Calculated properties

* PtS2 in P-3m1, sheet, 4 layers: r2SCAN+rVV10 E_vac − E_VBM 5.52 eV